Computed values

Crystal  Symmetry  Functional  Result
LiAgGe  #194  DFT (PBEsol)  elastic shear modulus 21 GPa; Young's modulus 57 GPa
antiperovskite Sc3InB  -  DFT (r2SCAN)  D_calc 4.21 g/cm³; ΔE vs. competing phases 83 meV atom⁻¹; total density of states (TDOS) at EF 0.83 per eV per atom